{"compound": "NH3* on Co/Si-terminated CoSi2(110)", "method": "rev-vdW-DF2", "ΔZPVE on adsorption [eV]": 0.11, "sum of net atomic Bader charges over the adsorbate [e]": 0.12, "ΔΦ_ads at an area of 1.21 nm² per adsorbate [eV]": -0.76, "maximum harmonic vibrational wavenumber of the adsorbate [1/cm]": 3444}
{"compound": "CH3NCH2 adsorbed on Si-terminated ZrSi2(021) (axes c < a < b)", "method": "rev-vdW-DF2", "ΔZPVE on adsorption [eV]": 0.07, "sum of net atomic Bader charges over the adsorbate [e]": -1.30, "ΔΦ_ads at an area of 0.92 nm² per adsorbate [eV]": -0.67, "maximum harmonic vibrational wavenumber of the adsorbate [1/cm]": 2991}
{"compound": "Al(acac)(CH3)2 adsorbed on Ni(111)", "system": "acac: acetylacetonate", "method": "rev-vdW-DF2", "remark": "some starts fell apart, so it may be short-lived", "ΔZPVE on adsorption [eV]": -0.05, "sum of net atomic Bader charges over the adsorbate [e]": -0.61, "ΔΦ_ads at an area of 1.32 nm² per adsorbate [eV]": -0.62, "maximum harmonic vibrational wavenumber of the adsorbate [1/cm]": 3025}
{"compound": "CH3 adsorbed on Si-terminated tetragonal MoSi2(112)", "method": "rev-vdW-DF2", "ΔZPVE on adsorption [eV]": 0.16, "sum of net atomic Bader charges over the adsorbate [e]": -0.63, "ΔΦ_ads at an area of 1.24 nm² per adsorbate [eV]": -0.14, "maximum harmonic vibrational wavenumber of the adsorbate [1/cm]": 3025}
{"compound": "AlCl* on Al/Co-terminated CoAl(110)", "method": "rev-vdW-DF2", "ΔZPVE on adsorption [eV]": 0.05, "sum of net atomic Bader charges over the adsorbate [e]": 0.72, "ΔΦ_ads at an area of 0.91 nm² per adsorbate [eV]": 0.38, "maximum harmonic vibrational wavenumber of the adsorbate [1/cm]": 561}
{"compound": "cyclo[CH2CH2CH2CH2CH2] adsorbed on Al-terminated θ-CuAl2(001)", "method": "rev-vdW-DF2", "ΔZPVE on adsorption [eV]": -0.01, "sum of net atomic Bader charges over the adsorbate [e]": -0.09, "ΔΦ_ads at an area of 1.46 nm² per adsorbate [eV]": -0.18, "maximum harmonic vibrational wavenumber of the adsorbate [1/cm]": 2992}
{"compound": "Ir(cod)Cp adsorbed on Ir(111)", "system": "cod: 1,5-cyclooctadiene", "method": "rev-vdW-DF2", "ΔZPVE on adsorption [eV]": -0.1, "sum of net atomic Bader charges over the adsorbate [e]": 0.36, "ΔΦ_ads at an area of 1.61 nm² per adsorbate [eV]": -1.57, "maximum harmonic vibrational wavenumber of the adsorbate [1/cm]": 3150}
{"compound": "SiH2Cl2* on Si-terminated IrSi(011) (setting with b < a < c)", "method": "rev-vdW-DF2", "remark": "some starts fell apart, so it may be short-lived", "ΔZPVE on adsorption [eV]": -0.01, "sum of net atomic Bader charges over the adsorbate [e]": 0.00, "ΔΦ_ads at an area of 1.57 nm² per adsorbate [eV]": -0.19, "maximum harmonic vibrational wavenumber of the adsorbate [1/cm]": 2193}
{"compound": "SiBr3N(CH3)2* on Si-terminated Mo5Si3(110)", "method": "rev-vdW-DF2", "ΔZPVE on adsorption [eV]": 0.02, "sum of net atomic Bader charges over the adsorbate [e]": -0.03, "ΔΦ_ads at an area of 1.01 nm² per adsorbate [eV]": -0.31, "maximum harmonic vibrational wavenumber of the adsorbate [1/cm]": 3026}
{"compound": "SiH3Cl adsorbed on Si/Ti-terminated Ti5Si3(0001)", "method": "rev-vdW-DF2", "remark": "the program warned about an electronic state", "ΔZPVE on adsorption [eV]": 0, "sum of net atomic Bader charges over the adsorbate [e]": -1.05, "ΔΦ_ads at an area of 1.44 nm² per adsorbate [eV]": 0.21, "maximum harmonic vibrational wavenumber of the adsorbate [1/cm]": 2146}
{"compound": "CO adsorbed on Ni/Si-terminated NiSi(111)", "method": "rev-vdW-DF2", "ΔZPVE on adsorption [eV]": 0.06, "sum of net atomic Bader charges over the adsorbate [e]": -0.80, "ΔΦ_ads at an area of 1.16 nm² per adsorbate [eV]": 0.24, "maximum harmonic vibrational wavenumber of the adsorbate [1/cm]": 1775}
{"compound": "H2* on Al/Sc-terminated Al3Sc(111)", "method": "rev-vdW-DF2", "ΔZPVE on adsorption [eV]": 0.1, "sum of net atomic Bader charges over the adsorbate [e]": -0.10, "ΔΦ_ads at an area of 1.16 nm² per adsorbate [eV]": -0.08, "maximum harmonic vibrational wavenumber of the adsorbate [1/cm]": 3697}